r²SCAN-D4//ωB97X-D3(BJ) gives the gas-phase dissociative ionization e⁻ + Co(CO)(NO)(PH3) → Co(NO)(PH3) + CO⁺ + 2 e⁻ (remark: not checked against measurements) a thermochemical threshold energy at 0 K of 15.97 eV.
optB88-vdW//rev-vdW-DF2 predicts that AlCp adsorbed on Al/Ni-terminated NiAl(110) (remark: the same calculation in rev-vdW-DF2 missed its lab check on binding energies) has a harmonic free energy of adsorption at 10 Pa (200 °C) of -1.05 eV, a harmonic free energy of adsorption at 10 Pa (300 °C) of -0.81 eV and a harmonic free energy of adsorption at 10 Pa (400 °C) of -0.57 eV.
vdW-DF2 predicts that GeCl4 on TiN(111) with surface NH groups at full coverage in the next nitrogen lattice positions (coverage 1.08 per nm², reacted: split into GeCl3 (unbound) and Cl (on Ti), 1 Ge-Cl bond opened) (remark: not checked against measurements; an idealized termination; other products may be lower) has a reactive adsorption energy from the gas (negative if exothermic) of -2.90 eV.
r²SCAN gives an O atom (bonded to 1 Ga and 2 Zn; 3.15 Å from the defect) at an O vacancy holding one H (charge +1; as H on metal; the missing O was bonded to 1 In, 1 Ga and 2 Zn; nearest metals Ga at 1.9 Å, Zn at 2.0 Å, In at 2.3 Å, Zn at 2.6 Å and Ga at 3.5 Å) in amorphous InGaZnO4 of low density (5.53 g/cm³) (remark: such values missed their lab check; a learned potential made the glass) a quadrupole coupling C_Q of ¹⁷O of 4.48 MHz and a field-gradient asymmetry η of 0.37.
PBEsol ΔSCF on r²SCAN+rVV10 geometries predicts that a C atom (in C2H4O; bonded to H, O and C, and to Si of the surface) of reacted MeCHO (inserted into a surface Si-Si bond) on chlorine-passivated Si(100)-2×1 surface with a single Cl on every dimer atom (adsorbed at a surface density of 0.85 × 10¹⁴ per cm²) (remark: other products may be lower) has a core-level C 1s binding energy (from the vacuum level of the adsorbate-free surface, calibrated to one measured line) of 290.92 eV.
r²SCAN-D4//ωB97X-D3(BJ) predicts that the gas-phase ion-pair formation e⁻ + Mo(C4H6)(CO)2 → Mo(CO)2⁻ + 1,3-C4H6⁺ + e⁻ (ligand: butadiene) (remark: not checked against measurements) has a thermochemical threshold energy at 0 K of 10.23 eV.
r²SCAN+rVV10//rev-vdW-DF2 gives the reaction Si(CH3)2(N(C(CH3)(NCH3))(CH3))* → Me-amd* + Si(CH3)2* on Ru(0001) (Me-amd: N,N'-dimethylacetamidinate) (remark: the same calculation in rev-vdW-DF2 missed its lab check) an activation barrier from the adsorbed reactant of 0.40 eV.
HSE gives the Cu_Si defect in quartz (O2Si) (space group P3221, trigonal) (charge -1, spin 1, about C2 symmetry, nucleus: O with 2 Si at 1.60 to 1.62 Å, 4.33 Å from the atom with the most spin, mean of 2 alike) a principal ¹⁷O hyperfine value (smallest in size) of -2.36 MHz, a principal ¹⁷O hyperfine value (middle in size) of -2.47 MHz, a principal ¹⁷O hyperfine value (largest in size) of -4.62 MHz and a core-polarization part of the isotropic ¹⁷O hyperfine coupling of 0.48 MHz.
r²SCAN gives MgO (space group Fm-3m, cubic) ([100] tensile deformation with full transverse and shear relaxation) (remark: past the first instability in r2SCAN) a volume change (at 12.5% tensile strain) of 7.5 %, a volume change (at 15% tensile strain) of 9.2 %, a volume change (at 17.5% tensile strain) of 10.9 %, a volume change (at 20% tensile strain) of 12.6 % and a volume change (at 22.5% tensile strain) of 14.4 %.
transition-state theory with Eckart tunneling on PBE0-D3(BJ)//ωB97X-D3(BJ) gives the homogeneous gas reaction SiH3N(CH3)2 + NH2 → SiH2N(CH3)2 + NH3 (abstraction route) a log10 of the rate constant in cm³ molecule⁻¹ s⁻¹ (100 °C, high-pressure limit) of -12.8, a log10 of the rate constant in cm³ molecule⁻¹ s⁻¹ (200 °C, high-pressure limit) of -12.8, a log10 of the rate constant in cm³ molecule⁻¹ s⁻¹ (300 °C, high-pressure limit) of -12.8 and a log10 of the rate constant in cm³ molecule⁻¹ s⁻¹ (400 °C, high-pressure limit) of -12.8.
HSE06 on r²SCAN+rVV10 geometries gives P42/nmc-phase HfO2 whose cation sites are 6.25% Gd and whose O sites are 1.56% vacant, the vacancies compensating the dopant (film constrained in plane to the (111) net of the polar phase, biaxially strained by -2%, own lowest-energy orientation, alloy modeled by one Hf30Gd2O63 SQS) (remark: not checked against measurements; the tetragonal cell is distorted, and is tetragonal only on average; 4f levels left out) a calculated band gap (counting any defect levels) of 5.96 eV.
HISS + transition-state theory with r²SCAN prefactors predicts that hydrogen-occupied oxygen vacancy (one H) in a-In-Ga-Zn-O, metal atomic ratio In:Ga:Zn = 10:1:1 (site-averaged) (remark: a learned potential made the glass; not checked against measurements; in r2SCAN it would probably ionise first at some sites) has a log10 of the lowest-barrier hop's rate per second (charge +1, H moves among the metals, at 100 °C) of -9.9, a log10 of the lowest-barrier hop's rate per second (charge +1, H moves among the metals, at 250 °C) of -3.2 and a log10 of the lowest-barrier hop's rate per second (charge +1, H moves among the metals, at 400 °C) of 0.5.
LAK on r²SCAN geometries predicts that an In atom (bonded to 5 O at 2.04 to 2.32 Å) in amorphous In-Zn oxide (In:Zn = 5:1) (defect-free, quenched sample 2) (remark: such values missed their lab check, which had only other elements; a learned potential made the glass) has a quadrupole coupling C_Q of ¹¹⁵In of 160 MHz.
HSE06 on r²SCAN+rVV10 geometries gives zincblende Al0.75Sc0.25N with 12.5% Lu cation substitution (zero stress, one Al30Sc12Lu6N48 special quasirandom structure (SQS)) (remark: not checked against measurements) a highest filled level relative to the wurtzite phase's (aligned at the anions) of -0.09 eV and a lowest empty level relative to the wurtzite phase's (aligned at the anions) of -0.77 eV.
ωB97M-V/SMD//B3LYP-D4 gives the aqueous cleavage of the Al-N bond of [Al(OH)3-NH2]⁻ (a cluster model of AlN in an alkali) by acid hydrolysis with H3O⁺ (3 further explicit waters, etchant at 1 mol/L, hydrolysis) (remark: this method missed its lab check; the metal has fewer neighbors than in many solids, so may react far more easily than its film; the metal may hold too few waters; ωB97M-V's barriers on metals are below measured ones) a Gibbs energy barrier at 25 °C (largest rise from the reactants or any minimum reached first) of 29.1 kJ/mol and a log10 of the Eyring rate per bond in s⁻¹ (25 °C, 1 mol/L of etchant) of 7.7.
LAK on r²SCAN geometries predicts that an O atom (bonded to 2 In and 2 Zn; 2.78 Å from the defect) at interstitial H (charge -1; as a hydroxyl; nearest metals Zn at 2.2 Å, In at 2.6 Å, Zn at 2.9 Å, In at 3.1 Å and In at 3.1 Å) in amorphous In-Zn oxide (In:Zn = 2:1) (remark: such values missed their lab check; a learned potential made the glass; the structure isn't a minimum in HSE06; it may ionize in a larger cell; metals trap two of the electrons, and in HSE06 such forms are almost never as stable as charge +1; includes a lasting rearrangement of the glass; the sign means little, as η is near 1) has a quadrupole coupling C_Q of ¹⁷O of 1.36 MHz.
r²SCAN predicts that the bound vacancy–carbon pair in Mo (space group Im-3m, cubic) (nearest neighbors of C: 5 Mo) (remark: not checked against measurements) has a binding energy of interstitial C to the vacancy (positive if they attract, without zero-point energy) of 1.65 eV and a binding energy of interstitial C to the vacancy (positive if they attract, with zero-point energy) of 1.67 eV.
DD-PBE0 on HSE06 geometries gives a nearest-neighbor Mg_Al–H_i pair in α-Al2O3 (charge +2, spin 1, about C1 symmetry, nucleus: O with 3 Al at 1.90 to 1.99 Å, with the most spin) an isotropic ¹⁷O hyperfine coupling a of -31.0 MHz, an axial ¹⁷O hyperfine coupling b (A∥ = a + 2b) of -63.6 MHz, a quadrupole coupling eQVzz/h of ¹⁷O of -13.4 MHz and a net spin on the atom (in its Voronoi cell) of 0.839 electrons.
optB88-vdW//rev-vdW-DF2 gives the reaction Al(CH3CH(CH2)CH3)2(N(CH3)2)* → Al(CH3CH(CH2)CH3)2* + N(CH3)2* on Al/Sc-terminated Al3Sc(111) (remark: this method puts whole depositions too far uphill) a reaction energy (each species adsorbed separately) of 0.19 eV.
a collision-limit estimate on r²SCAN-D4//PBE0-D3(BJ) gives the gas-phase reaction SnF2Cl2 → SnF2Cl + Cl (remark: not checked against measurements) a log10 of an upper bound on the high-pressure rate constant in s⁻¹ (200 °C) of -20.5, a log10 of an upper bound on the high-pressure rate constant in s⁻¹ (300 °C) of -14.0 and a log10 of an upper bound on the high-pressure rate constant in s⁻¹ (400 °C) of -9.3.
optB88-vdW//rev-vdW-DF2 gives adsorbed MoI4 on Si-terminated Mo3Si(110) (remark: the same calculation in rev-vdW-DF2 missed its lab check on binding energies) a harmonic free energy of adsorption at 10 Pa (200 °C) of -2.42 eV, a harmonic free energy of adsorption at 10 Pa (300 °C) of -2.12 eV and a harmonic free energy of adsorption at 10 Pa (400 °C) of -1.82 eV.
r²SCAN+rVV10 predicts that the 180° polarization domain wall on (31-40) in wurtzite-structure CuI (IDB* with kinks 3.5 u.c. apart, migration step = shift of the existing kinks, +3% biaxial strain ⊥ c) (remark: this method missed its lab check) has an expansion across the wall of -7 pm.
harmonic transition-state theory on r²SCAN+rVV10//rev-vdW-DF2 predicts that the surface reaction Ti(CH3)Cl3* + SiI3* ⟶ Ti(CH3)Cl2* + SiClI3* on the Si-terminated C54-TiSi2(111) slab (remark: the same calculation in rev-vdW-DF2 missed its lab check on barriers; a pose that displaces a surface atom is lower; close to its periodic image, so may depend on the cell's size; further bonds break past the saddle) has a log10 of the backward rate constant in s⁻¹ (300 °C, per site at unit coverages) of 13.0.
r²SCAN gives TiN(001)/m-ZrO2(010)/TiN(001) stack with 5.5 excess O nm⁻² and an interstitial O (in monoclinic ZrO2, 4.3 Å from the outermost electrode plane at interface 1, 9.2×10¹³ cm⁻²) (remark: one site in one model; the defect moves or rebonds away from this site; includes a wider rearrangement of the stack; only one void was searched; not checked against measurements) a formation energy at the electrode's Fermi level (against O2 molecules) of -1.52 eV.
r²SCAN+rVV10 predicts that Zn and Ti co-doped wurtzite Al0.67Sc0.33N (2.08% and 2.08% of cation sites, respectively) (zero pressure, one Al30Sc16TiZnN48 SQS, single-domain state) has a clamped-ion piezoelectric constant e33 of -0.53 C/m², an internal-strain part of the piezoelectric constant e33 of 3.19 C/m² and a clamped-ion elastic constant C33 of 358 GPa.
rev-vdW-DF2//r²SCAN+rVV10 gives the reaction O-[C4H12NSi]* + HfCp(NMe2)3 → O-Hf(C5H5)(NMe2)2* + [C4H12NSi]NMe2 (HfCp(NMe2)3 = (cyclopentadienyl)tris(dimethylamido)hafnium) at a full inhibitor layer of bis(dimethylamino)dimethylsilane (bound by SiMe2(NMe2)2 + H* → SiC4H12N* + C2H7N; 1.7 per nm²), less one molecule per cell, on amorphous HfO2 with 6.7 OH/nm² (1.19 nm² supercell) (remark: not checked against measurements; from a constrained structure, not a true saddle; one patch of a glass that a learned potential made) a transition-state energy (relative to the separated reactants) of 0.77 eV and an activation barrier (from the adsorbed state) of 2.02 eV.
ωB97M-V//PBE0-D3(BJ) predicts that the gas-phase reaction Co(C2H4)(CO)2(NO) → Co(C2H4)(CO)(NO) + CO (remark: this method missed its lab check; the functionals disagree widely; spin-contaminated) has a bond dissociation enthalpy at 298 K of 76.9 kJ/mol, a Gibbs energy of reaction at 298 K and 1 bar of 32 kJ/mol, a Gibbs energy of reaction at 500 K and 1 bar of 0.0 kJ/mol and a Gibbs energy of reaction at 700 K and 1 bar of -32 kJ/mol.
LAK with a full core hole on r²SCAN geometries predicts that an O atom (of a hydroxyl; neighbours In at 2.17 Å (which has 5 O), In at 2.24 Å (6 O), In at 2.33 Å (6 O); H at 0.977 Å; 0.98 Å from the defect) at interstitial H (charge +1; as a hydroxyl; nearest metals In at 2.5 Å, In at 2.6 Å, In at 2.8 Å, Ga at 3.1 Å and In at 3.1 Å) in amorphous indium gallium zinc oxide with an atomic ratio of In:Ga:Zn = 4:1:1 (1 eV broadening applied, energy calibrant: measured ZnO peak) (remark: not checked against measurements; a learned potential made the glass) has a peak cross-section of the O K-edge absorption (1st of 2 peaks) of 1.39 Mb and a peak cross-section of the O K-edge absorption (2nd of 2 peaks) of 0.91 Mb.
harmonic transition-state theory on RPBE//rev-vdW-DF2 predicts that CH3CCH2* → CH3CCH* + H* on the Al-terminated θ-CuAl2(001) surface has a log10 of the forward rate constant in s⁻¹ (200 °C) of 2.5, a log10 of the forward rate constant in s⁻¹ (300 °C) of 4.4, a log10 of the forward rate constant in s⁻¹ (400 °C) of 5.8 and a log10 of the backward rate constant in s⁻¹ (300 °C, per site at unit coverages) of 7.0.
LAK ΔSCF on r²SCAN geometries gives a hydroxyl's O at interstitial H (charge +1) in amorphous indium gallium zinc oxide with an atomic ratio of In:Ga:Zn = 2:2:1 (remark: a learned potential made the glass; some sites include a lasting rearrangement of the glass) a scatter (1σ) of the core-level O 1s binding-energy shift (over 32 sites) of 0.36 eV.
r²SCAN+rVV10 gives P21/c monoclinic Hf0.5Zr0.5O2 with 3.12% Y and 3.12% Gd cation-site substitution and 1.56% compensating O-site vacancies (zero stress, one Hf15Zr15YGdO63 special quasirandom structure (SQS)) (remark: not checked against measurements) a shortest edge of the pseudocubic cell of 5.151 Å, a middle edge of the pseudocubic cell of 5.211 Å and a longest edge of the pseudocubic cell of 5.311 Å.
r²SCAN predicts that an added chlorine atom in amorphous Ru50Ta50 (in one cell, at the most stable site, with nearby atoms Ta 2.48, Ru 2.49, Ta 2.49, Ta 2.51, Ta 2.59 Å away, without zero-point energy) (remark: not checked against measurements; a learned potential made the glass) has a solution energy at the most stable site (per atom, from Cl2 gas) of 0.82 eV.